Computed values

Sr3Zn4Ga2 in C2/m by r2SCAN => mean net atomic charge of Sr from Bader analysis 1.28 e, mean net atomic charge of Zn from Bader analysis -0.57 e, mean net atomic charge of Ga from Bader analysis -0.78 e
strontium chromium nitride Sr5Cr2N6 in C2/c by r2SCAN => mean net atomic charge of Sr from Bader analysis 1.43 e, mean net atomic charge of Cr from Bader analysis 1.49 e, mean net atomic charge of N from Bader analysis -1.69 e
copper scandium sulfide CuSc6S4 in Cmcm by r2SCAN => mean net atomic charge of Cu from Bader analysis -2.29 e, mean net atomic charge of Sc from Bader analysis 1.48 e, mean net atomic charge of S from Bader analysis -1.65 e
Y-Au-Zn compound YAu4Zn3 in R-3m by r2SCAN => mean net atomic charge of Y from Bader analysis 1.87 e, mean net atomic charge of Au from Bader analysis -0.86 e, mean net atomic charge of Zn from Bader analysis 0.52 e
C15H14BrN2O3V in Pc by r2SCAN+rVV10 => mean net atomic charge of N from Bader analysis -1.27 e, mean net atomic charge of H from Bader analysis 0.10 e, mean net atomic charge of V from Bader analysis 2.17 e, mean net atomic charge of C from Bader analysis 0.14 e, mean net atomic charge of O from Bader analysis -1.00 e, mean net atomic charge of Br from Bader analysis -0.08 e
V2CrRh in P4/mmm by r2SCAN => mean net atomic charge of V from Bader analysis 0.77 e, mean net atomic charge of Cr from Bader analysis -0.32 e, mean net atomic charge of Rh from Bader analysis -1.22 e
sodium magnesium aluminum telluride NaMg2AlTe4 in Pmn2_1 by r2SCAN+rVV10 => mean net atomic charge of Na from Bader analysis 0.83 e, mean net atomic charge of Mg from Bader analysis 1.61 e, mean net atomic charge of Al from Bader analysis 2.04 e, mean net atomic charge of Te from Bader analysis -1.52 e
As2O3 in P2_1 by r2SCAN+rVV10 => mean net atomic charge of As from Bader analysis 1.83 e, mean net atomic charge of O from Bader analysis -1.22 e
lanthanum zinc oxide La4Zn2O in I4/mmm by r2SCAN => mean net atomic charge of La from Bader analysis 1.19 e, mean net atomic charge of Zn from Bader analysis -1.65 e, mean net atomic charge of O from Bader analysis -1.46 e
La-Co-Ag compound La8CoAg2 in C2/m by r2SCAN => mean net atomic charge of La from Bader analysis 0.58 e, mean net atomic charge of Co from Bader analysis -1.55 e, mean net atomic charge of Ag from Bader analysis -1.54 e
sodium niobium oxide NaNb3O8 in Ibam by r2SCAN => mean net atomic charge of Na from Bader analysis 0.90 e, mean net atomic charge of Nb from Bader analysis 2.88 e, mean net atomic charge of O from Bader analysis -1.19 e
Ac5As2O10Cl in C2/m by r2SCAN => mean net atomic charge of Ac from Bader analysis 2.29 e, mean net atomic charge of As from Bader analysis 1.69 e, mean net atomic charge of O from Bader analysis -1.40 e, mean net atomic charge of Cl from Bader analysis -0.84 e
CuWO3F2 in P21/m by r2SCAN => mean net atomic charge of Cu from Bader analysis 1.40 e, mean net atomic charge of W from Bader analysis 3.18 e, mean net atomic charge of O from Bader analysis -1.04 e, mean net atomic charge of F from Bader analysis -0.73 e
MnIrZn2 in I4/mmm by r2SCAN => mean net atomic charge of Mn from Bader analysis 0.80 e, mean net atomic charge of Ir from Bader analysis -1.25 e, mean net atomic charge of Zn from Bader analysis 0.22 e
W-Mo compound WMo2 in Fmmm by r2SCAN => mean net atomic charge of W from Bader analysis -0.11 e, mean net atomic charge of Mo from Bader analysis 0.05 e
Sb8Se9 in R-3m by r2SCAN+rVV10 => mean net atomic charge of Sb from Bader analysis 0.74 e, mean net atomic charge of Se from Bader analysis -0.66 e